Simulation summary

We ran r²SCAN+rVV10 on a (0 0 1) slab of Ga₂SiTe [No. 122] (outermost layer a half-occupied layer of Ga, subsurface SiTe) and found that its γ_surf is 1.0 J m-2.
We ran DFT (r2SCAN) on a (101̄1) slab of BaGe₃ [No. 194] (outermost layer 2 Ge, subsurface Ba) and found that its γ_surf is 0.4 J m-2.
When a (101̄1) slab of 3R-CaGe₂ (outermost layer Ge, subsurface Ca) is calculated with DFT (r2SCAN), the γ_surf is 0.9 J m-2.
We ran r²SCAN+U on the (0001) surface of CaNi(CO3)2 [R-3] (ending in half a plane of Ni over CO3) and found that its γ_surf is 1.0 J m-2.